crystal, symmetry, theory, result
RbHg2Se2I, Cmcm, r2SCAN+rVV10, EFG tensor eigenvalue Vzz for Hg -64.5 ×10²¹ V/m²; (Vxx − Vyy)/Vzz at the Hg site 0.13
orthorhombic Zr₂PtZn, Amm2, r²SCAN, EFG tensor eigenvalue Vzz for Pt 29.3 ×10²¹ V/m²; (Vxx − Vyy)/Vzz at the Pt site 0.08
Ca2NbO4, Pbam, r²SCAN, EFG tensor eigenvalue Vzz for Nb -4.06 ×10²¹ V/m²; (Vxx − Vyy)/Vzz at the Nb site 0.90; magnitude of the Nb quadrupole coupling constant 31.4 MHz; highest ν_NQR(Nb) 4.87 MHz
YRhPtSi2, I-4m2, r²SCAN, EFG tensor eigenvalue Vzz for Si -0.56 ×10²¹ V/m²; (Vxx − Vyy)/Vzz at the Si site 0.11
orthorhombic LaAuGa₃, Cmcm, r²SCAN, EFG tensor eigenvalue Vzz for Au 2.58 ×10²¹ V/m²; (Vxx − Vyy)/Vzz at the Au site 0.66
tetragonal Au₂SiTe₄, I-42m, r2SCAN+rVV10, EFG tensor eigenvalue Vzz for Au -7.08 ×10²¹ V/m²; (Vxx − Vyy)/Vzz at the Au site 0.00; magnitude of the Au quadrupole coupling constant 93.6 MHz; highest ν_NQR(Au) 46.8 MHz; EFG tensor eigenvalue Vzz for Si -0.10 ×10²¹ V/m²
orthorhombic Ba₄Zn₃Ge, Pmm2, r²SCAN, EFG tensor eigenvalue Vzz for Ge -4.77 ×10²¹ V/m²; (Vxx − Vyy)/Vzz at the Ge site 0.80; magnitude of the Ge quadrupole coupling constant 22.6 MHz; highest ν_NQR(Ge) 3.56 MHz
orthorhombic BaYAuTe₃, Pnma, r2SCAN+rVV10, EFG tensor eigenvalue Vzz for Au -5.20 ×10²¹ V/m²; (Vxx − Vyy)/Vzz at the Au site 0.17; magnitude of the Au quadrupole coupling constant 68.7 MHz; highest ν_NQR(Au) 34.5 MHz
trigonal InRhIrO₆, P-31c, r²SCAN, EFG tensor eigenvalue Vzz for Ir 8.40 ×10²¹ V/m²; (Vxx − Vyy)/Vzz at the Ir site 0.00; magnitude of the Ir quadrupole coupling constant 166 MHz; highest ν_NQR(Ir) 82.8 MHz
orthorhombic PdAu₂Zn₆, Immm, r²SCAN, EFG tensor eigenvalue Vzz for Au 14.5 ×10²¹ V/m²; (Vxx − Vyy)/Vzz at the Au site 0.17
hexagonal Ti₃IrPtIn₃, P-6, r²SCAN, EFG tensor eigenvalue Vzz for Ir 12.5 ×10²¹ V/m²; (Vxx − Vyy)/Vzz at the Ir site 0.58
monoclinic IrBrCl₃, Cc, r2SCAN+rVV10, EFG tensor eigenvalue Vzz for Ir -13.5 ×10²¹ V/m²; (Vxx − Vyy)/Vzz at the Ir site 0.31; magnitude of the Ir quadrupole coupling constant 266 MHz; highest ν_NQR(Ir) 135 MHz
rhombohedral PdPtCuAg, R3m, r²SCAN, EFG tensor eigenvalue Vzz for Pd -0.33 ×10²¹ V/m²; magnitude of the Pd quadrupole coupling constant 5.30 MHz; highest ν_NQR(Pd) 1.59 MHz; EFG tensor eigenvalue Vzz for Pt 0.32 ×10²¹ V/m²; (Vxx − Vyy)/Vzz at the Pt site 0.00
Mn3Ir, P4/mmm, r²SCAN, EFG tensor eigenvalue Vzz for Ir 0.82 ×10²¹ V/m²; (Vxx − Vyy)/Vzz at the Ir site 0.00; magnitude of the Ir quadrupole coupling constant 16.2 MHz; highest ν_NQR(Ir) 8.08 MHz
Hf2CoIr, P4/mmm, r²SCAN, EFG tensor eigenvalue Vzz for Hf -0.81 ×10²¹ V/m²; magnitude of the Hf quadrupole coupling constant 65.9 MHz; highest ν_NQR(Hf) 14.1 MHz
rhombohedral Na₄CeIn₃S₈, R-3m, r²SCAN, EFG tensor eigenvalue Vzz for In -1.71 ×10²¹ V/m²; (Vxx − Vyy)/Vzz at the In site 0.21; magnitude of the In quadrupole coupling constant 31.9 MHz; highest ν_NQR(In) 5.30 MHz